DFT results

Compound; Space group; Functional; Result
Te2S3Cl; No. 2; hybrid DFT (HSE06); "computed minimum direct band gap 1.84 eV; computed Eg^SOC 1.67 eV; computed direct band gap with SOC 1.81 eV"
Sc5TeSe5; C2/m; DFT (r2SCAN); "absorptive part of the interband relative permittivity at 0.5 eV 33; absorptive part of the interband relative permittivity at 0.75 eV 9.1; absorptive part of the interband relative permittivity at 1 eV 4.9; absorptive part of the interband relative permittivity at 1.25 eV 3.5; absorptive part of the interband relative permittivity at 1.5 eV 2.9; absorptive part of the interband relative permittivity at 2 eV 1.5"
Pu2UIn3Te6; No. 12; r2SCAN+rVV10; ΔEf -0.9 eV atom⁻¹
Ce3Pb2Sn5; Cmmm; DFT (r2SCAN); "μ0M 0.13 T; degree of spin polarisation at the Fermi energy 17 %"
CsTl2BS3; P21/m; r2SCAN+rVV10; "mean net atomic charge of Cs from Bader analysis 0.81 e; mean net atomic charge of Tl from Bader analysis 0.55 e; mean net atomic charge of B from Bader analysis 1.73 e; mean net atomic charge of S from Bader analysis -1.21 e"
La5Co2; C2/c; DFT (r2SCAN); "number of 5d electrons per lanthanum atom in filled states 2.3; band center ε_5d − EF of occupied La states -1.49 eV; number of 4f electrons per lanthanum atom in filled states 0.2; band center ε_4f − EF of occupied La states -1.37 eV; number of 3d electrons per cobalt atom in filled states 7.9; band center ε_3d − EF of occupied Co states -1.72 eV"
NiYSb; No. 194; hybrid DFT (HSE06); computed Eg^SOC 0.00 eV
NiH2P2O6·6H2O; No. 14; hybrid DFT (HSE06); magnitude of the largest Ni magnetic moment within atomic spheres 1.74 μ_B